[PET-MAD-S 1.6 (machine-learned potential)] Ca₂BiSb₂ (calcium bismuth antimonide) (Immm, orthorhombic), +2.4% (100) biaxial strain, out-of-plane dimension fixed: lowest optical phonon at the zone centre (negative if imaginary) = 49.82 cm⁻¹
[rev-vdW-DF2] Ba₆S₅Te (C2/m, monoclinic): lowest optical phonon at the zone centre (negative if imaginary) = 64.86 cm⁻¹